P adatom on the Si-terminated TaSi2(10-12) surface, phosphorus coverage of 1.0 nm⁻², most stable position by rev-vdW-DF2 -> height h of P above the top atoms of the bare surface 0.75 Å, nearest-neighbor P–Si distance 2.24 Å, nearest-neighbor P–Ta distance 2.65 Å, Bader charge on P -1.01 e
atomic P adsorbed on stepped Ir(211), phosphorus coverage of 1.4 nm⁻², most stable position by rev-vdW-DF2 -> height h of P above the top atoms of the bare surface 0.57 Å, nearest-neighbor P–Ir distance 2.42 Å, Bader charge on P 0.12 e
transition-state structure for P diffusing into the Mo(111) slab, P at 1.9 atoms/nm², between the most stable on-surface site and the most stable site in the 2.15–4.3 Å subsurface region by rev-vdW-DF2 (remark: run without spin, though it may be magnetic; the saddle leads to a state with a displaced host atom) -> height h of P above the top atoms of the bare surface -4.17 Å, nearest-neighbor P–Mo distance 2.20 Å, Bader charge on P -0.88 e